Calculations on the gas-phase dissociative electron attachment e⁻ + i-C3F7I → CF3CFI + CF3⁻ (parent molecule: heptafluoro-2-iodopropane) with B2GP-PLYP-D3(BJ)//ωB97X-D3(BJ) (remark: not checked against measurements) yield an E_th (thermochemical, 0 K) of 1.97 eV.

With ωB97M-V//ωB97X-D3(BJ), we obtain for the gas-phase DEA process e⁻ + W(NH2) → W + NH2⁻ (remark: not checked against measurements; includes a large, rough spin-orbit shift; a ground state's spin is unsure) an E_th (thermochemical, 0 K) of 3.30 eV.

With ωB97M-V//ωB97X-D3(BJ), we obtain for the gas-phase DEA reaction IrO2Cl + e⁻ → IrO2 + Cl⁻ (remark: not checked against measurements) an E_th (thermochemical, 0 K) of -0.26 eV.

With PBE0-D3(BJ)//ωB97X-D3(BJ), we obtain for the gas-phase dissociative ionization e⁻ + GaMe2(NSi2H6) → GaMe(NSi2H6) + CH3⁺ + 2 e⁻ (remark: not checked against measurements) an E_th (thermochemical, 0 K) of 13.15 eV.

Calculations on dissociative ionization of gas-phase CHClBr by electron impact to give CClBr⁺ + H + 2e⁻ with PBE0-D3(BJ)//ωB97X-D3(BJ) (remark: not checked against measurements) yield an E_th (thermochemical, 0 K) of 12.59 eV.

With r2SCAN-D4//ωB97X-D3(BJ), we obtain for the gas-phase DEA reaction FeCl(CO)3 + e⁻ → Fe(CO)3 + Cl⁻ (remark: not checked against measurements; a ground state's spin is unsure) an E_th (thermochemical, 0 K) of -0.12 eV.

Calculations on dissociative ionization of gas-phase BH2(PH3) by electron impact to give BH(PH3)⁺ + H + 2e⁻ with PBE0-D3(BJ)//ωB97X-D3(BJ) (remark: not checked against measurements) yield an E_th (thermochemical, 0 K) of 11.21 eV.

With PBE0-D3(BJ)//ωB97X-D3(BJ), we obtain for the gas-phase dissociative ionization e⁻ + AlCl3(CO) → AlCl2(CO) + Cl⁺ + 2 e⁻ (remark: not checked against measurements) an E_th (thermochemical, 0 K) of 17.80 eV.

Calculations on the gas-phase dissociative electron attachment e⁻ + NHiPr → iPr + NH⁻ (parent molecule: isopropylaminyl radical) with ωB97M-V//ωB97X-D3(BJ) (remark: not checked against measurements) yield an E_th (thermochemical, 0 K) of 3.01 eV.

Calculations on the gas-phase dissociative electron attachment e⁻ + GaMe2(CH2SiMe3) → GaMe(CH2SiMe3) + CH3⁻ with PBE0-D3(BJ)//ωB97X-D3(BJ) (remark: not checked against measurements) yield an E_th (thermochemical, 0 K) of 3.21 eV.

With B2GP-PLYP-D3(BJ)//ωB97X-D3(BJ), we obtain for the gas-phase dissociative ionization e⁻ + Ta(NtBu)(OH)3 → Ta(NtBu)(OH)2⁺ + OH + 2 e⁻ (remark: not checked against measurements) an E_th (thermochemical, 0 K) of 12.24 eV.

With PBE0-D3(BJ)//ωB97X-D3(BJ), we obtain for the gas-phase ion-pair formation e⁻ + TeH(NMe2) → TeH⁻ + NMe2⁺ + e⁻ (remark: not checked against measurements; a ground state's spin is unsure; the ion is taken intact, though it has a lower isomer) an E_th (thermochemical, 0 K) of 8.28 eV.

Calculations on the gas-phase ion-pair formation e⁻ + GeH2(CF3) → GeH2⁺ (as loosely held pieces) + CF3⁻ + e⁻ with PBE0-D3(BJ)//ωB97X-D3(BJ) (remark: not checked against measurements) yield an E_th (thermochemical, 0 K) of 9.37 eV.

With B2GP-PLYP-D3(BJ)//ωB97X-D3(BJ), we obtain for the gas-phase dissociative ionization e⁻ + Se(iPr) → Se⁺ + iPr + 2 e⁻ (remark: not checked against measurements) an E_th (thermochemical, 0 K) of 12.13 eV.

Calculations on the gas-phase dissociative electron attachment e⁻ + Co(NH2)2 → Co(NH2) + NH2⁻ with r2SCAN-D4//ωB97X-D3(BJ) (remark: not checked against measurements) yield an E_th (thermochemical, 0 K) of 2.92 eV.

With B2GP-PLYP-D3(BJ)//ωB97X-D3(BJ), we obtain for the gas-phase dissociative electron attachment e⁻ + CF3CF=CHF → CHF=CF + CF3⁻ (parent molecule: (Z)-1,2,3,3,3-pentafluoropropene) (remark: not checked against measurements) an E_th (thermochemical, 0 K) of 2.97 eV.